- bare tungsten(110), reaction HfCp2Cl2 → C10H9Cl2Hf* + H* (by C-H scission; HfCp2Cl2 = dichlorobis(cyclopentadienyl)hafnium) at a full inhibitor layer of aniline (bound by aniline → C6H6N* + ½ H2; 2.0 per nm²), 1.48 nm² cell: r2SCAN+rVV10 reacting C-H distance at the transition state 1.37 Å, reacting H-W distance at the transition state 2.44 Å, reacting C-W distance at the transition state 2.33 Å
- bare Ru(0001), reaction Ru(EtCp)2 → C14H17Ru* + H* (by C-H scission; Ru(EtCp)2 = bis(ethylcyclopentadienyl)ruthenium) at a full inhibitor layer of hexamethyldisilazane (bound by SiMe3(NHSiMe3) → Si2C6H18N* + ½ H2; 1.9 per nm²), less one molecule per cell,, 1.57 nm² cell: r2SCAN+rVV10 (remark: other bonds change too) reacting C-H distance at the transition state 1.48 Å, reacting H-Ru distance at the transition state 1.72 Å, reacting C-Ru distance at the transition state 2.17 Å
- bare molybdenum(110), reaction Mo(PhEt)2 → C16H19Mo* + H* (by C-H scission; Mo(PhEt)2 = bis(ethylbenzene)molybdenum) at a full inhibitor layer of aniline (bound by aniline → C6H6N* + ½ H2; 2.6 per nm²), 1.54 nm² cell: r2SCAN+rVV10 (remark: a spectator ligand has slipped on or left its metal; an unconfirmed saddle; the inhibitors move aside, over an unknown barrier) reacting C-H distance at the transition state 1.33 Å, reacting H-Mo distance at the transition state 1.92 Å, reacting C-Mo distance at the transition state 2.38 Å
- bare copper(111), reaction Hf(NMe2)4 → C8H23HfN4* + H* (by C-H scission; Hf(NMe2)4 = tetrakis(dimethylamido)hafnium) at a full inhibitor layer of 3-hexyne (bound by hexyne → C6H9* + ½ H2; 2.7 per nm²), less one molecule per cell,, 1.48 nm² cell: r2SCAN+rVV10 (remark: an unconfirmed saddle; the inhibitors move aside, over an unknown barrier) reacting C-H distance at the transition state 2.05 Å, reacting H-Cu distance at the transition state 1.72 Å, reacting C-Cu distance at the transition state 2.77 Å
- bare Co(0001), reaction Ru(EtCp)2 → C14H17Ru* + H* (by C-H scission; Ru(EtCp)2 = bis(ethylcyclopentadienyl)ruthenium) at a full inhibitor layer of ethanol (bound by EtOH → C2H5O* + ½ H2; 5.4 per nm²), 1.47 nm² cell: r2SCAN+rVV10 (remark: an unconfirmed saddle; the inhibitors move aside, over an unknown barrier) reacting C-H distance at the transition state 2.03 Å, reacting H-Co distance at the transition state 1.84 Å, reacting C-Co distance at the transition state 3.52 Å